At the r2SCAN on r2SCAN+rVV10 geometries level, an O atom (bonded to H and C; donating an H bond to O) of intact adsorbed HCOOH on amorphous HfO2 bearing 6.7 OH groups per square nanometer (0.84 nm⁻² coverage) (remark: one small patch, and a learned potential made the glass; at best metastable, as a reacted form is lower) shows a Bader charge of O (ground state) of -1.23 e, a Bader charge of O (with the core hole, counting its charge) of -0.71 e and an adsorbate's gain of Bader electrons with the core hole (which overstates the charge transfer) of 0.18.